First-principles data

aluminum tin fluoride (AlSnF$_{7}$) (P3$_{1}$21) by r²SCAN (remark: the crystal is unstable) => energy to give off F2 4.83 eV per molecule
silver tin fluoride (Ag$_{6}$SnF$_{12}$) (R$\bar{3}$) by r²SCAN => energy to give off F2 3.37 eV per molecule, mass that the first step gives off as F2 1.8 %
aluminum tin fluoride (Al$_{3}$Sn$_{2}$F$_{17}$) (Cm) by r²SCAN (remark: the crystal is unstable) => energy to give off F2 4.36 eV per molecule
silver fluoride (Ag$_{3}$F$_{8}$) (P2$_{1}$/c) by r²SCAN (remark: the crystal is unstable) => energy to give off F2 0.04 eV per molecule